When Sc2GeO5 (C2/c) is calculated with r²SCAN shifted to the HSE06 gap, the refractive index at 589 nm (along b) is 1.90, the refractive index at 589 nm (at 50° from c) is 1.90 and the refractive index at 589 nm (at 20° from a) is 1.94.

We ran DFT (r2SCAN) on ZrAuZn4 (P6/mmm) and found that its formation energy is -0.30 eV/atom.